As4 Mo5 in I4/m / PBE / computed band gap 0.00 eV